Computed values

Formula & Space group & System & Method & Remark & Result \\
\hline
ZrSnTaSe4Te2 & Cm & - & r²SCAN & - & speed of sound (shear waves, polycrystal) 1.336 km s⁻¹; Θ$_{D}$ (elastic) 143.3 K \\
BAl$_{3}$P$_{3}$As & P3m1, no. 156 & - & r2SCAN+D3(BJ) & - & ΔE$_{f}$ -0.4 eV atom⁻¹ \\
Sr$_{2}$YScAg$_{2}$Se$_{6}$ & Cm, no. 8 & - & GGA-PBEsol & - & calculated direct gap E$_{g}$,dir 0.545 eV \\
YAlOSe$_{2}$ & P4/nmm, no. 129 & - & TASK & - & hole effective mass m$_{h}$* harmonically averaged over directions 0.546 mₑ \\
PbNb2O6 & C2/m & -3% biaxial strain in the (001) plane & HSE & - & first-shell Pb bond distance (max.) 2.553 Å; lattice strain Δd/d$_{0}$ of the (001) planes 2.980 % \\
HfTi$_{2}$N$_{2}$ & Immm, no. 71 & - & PET-OMat-S (machine-learned potential) & - & bulk modulus B$_{0}$ 195 GPa \\
tetragonal Au4CuGaAs & P4/mmm & - & r²SCAN & doubtful: the k-mesh, or the interpolation on it, may be too coarse & lattice constant a 4.197 Å; c-axis length 6.988 Å \\
ordered Lu$_{2}$Te$_{1.5}$S$_{1.5}$ & Pm, no. 6 & - & PET-MAD-S 1.6 (machine-learned potential) & - & modulus of rigidity (Hill average) 15.25 GPa; aggregate Young's modulus Y (VRH) 39.92 GPa; largest normal-mode wavenumber at the simulation cell's Brillouin-zone center 292.4 cm^-1; Poisson's ratio ν$_{H}$ in the Hill approximation 0.309; isotropic aggregate V$_{P}$ 2.841 km s⁻¹; speed of sound (shear waves, polycrystal) 1.494 km s⁻¹ \\
Sn$_{4}$O$_{5}$ & I4/m, no. 87 & - & GGA-PBEsol & without LO-TO splitting & highest optical phonon frequency at Γ 376 cm^-1 \\
rhombohedral HgSc4As4Se & R3m & +1.5% uniaxial strain along [11-20] & HSE & - & c-axis length 52.29 Å; ρ 4.402 g/cm3; ⟨d$_{NN}$⟩ 2.612 Å; shortest Se–neighbor distance in the first coordination shell 2.571 Å; first-shell Se bond distance (max.) 2.755 Å; average transverse strain -0.642 % \\
fluorite-type cobalt disilicide & Fm$\bar{3}$m, no. 225 & - & HSEsol & - & density of states within about 0.4 eV of the Fermi energy 0.223 states/eV per atom \\
TiPd$_{3}$Si$_{8}$ & Pm$\bar{3}$m, no. 221 & - & GGA-PBEsol & - & ΔE$_{f}$ -0.2 eV atom⁻¹ \\
CaMgAu2 & P4/mmm & - & GGA-PBEsol & - & density of states within about 0.2 eV of the Fermi energy 0.407 states/eV per atom; average Fermi velocity 7.989 10⁵ m/s; modulus of rigidity (Hill average) 27.36 GPa; aggregate Young's modulus Y (VRH) 72.76 GPa; elastic stiffness coefficient c$_{11}$ 87.06 GPa; elastic stiffness coefficient c$_{12}$ 61.46 GPa \\
Sc$_{2}$IrNi & Cmmm, no. 65 & - & PET-OMat-S (machine-learned potential) & - & volume per atom 16 Å^3/atom \\
AuAg2In & I-4m2 & - & optB88-vdW & - & density of states within about 0.2 eV of the Fermi energy 0.312 states/eV per atom; average Fermi velocity 11.99 10⁵ m/s \\
NbFeNiSi$_{2}$ & I$\bar{4}$m2, no. 119 & - & r2SCAN+rVV10 & - & ΔE$_{f}$ -0.4 eV atom⁻¹ \\
TiVRu$_{2}$Si$_{4}$ & P4/mmm, no. 123 & lattice parameters set to TiVNi$_{2}$Si$_{4}$ values & PBEsol+SOC & - & density of states within about 0.2 eV of the Fermi energy 0.715 states/eV per atom; largest on-site spin moment 0.533 μB; maximum on-site orbital magnetic moment (absolute value) 0.004 μB \\
BaAg2As4 & Fddd & - & DFT-LDA & doubtful: it includes the strain energy of another functional's geometry & ΔE$_{f}$ -0.2 eV atom⁻¹ \\
Sr9P5N & Cm & - & GGA-PBEsol & - & hole effective mass m$_{h}$* harmonically averaged over directions 0.796 mₑ; largest normal-mode wavenumber at the simulation cell's Brillouin-zone center 321.0 cm^-1 \\
Al4PAs3 & Pm & - & r²SCAN & - & volume per atom 22 Å^3/atom \\
ordered Sc$_{0.6}$Ga$_{0.2}$Al$_{0.2}$N & R3m, no. 160 & [0001] axis strained uniaxially by +3% & r²SCAN & without LO-TO splitting & highest optical phonon frequency at Γ 752 cm^-1 \\
CsH2As & C2 & - & r2SCAN+D4 & - & static relative permittivity 8 \\
Al$_{8}$NP$_{7}$ & P$\bar{4}$m2, no. 115 & under 6 GPa pressure & HSE & - & calculated energy gap 1.5 eV \\
Ru$_{3}$Ni & P$\bar{6}$m2, no. 187 & - & PET-OMat-S (machine-learned potential) & - & volume per atom 13 Å^3/atom \\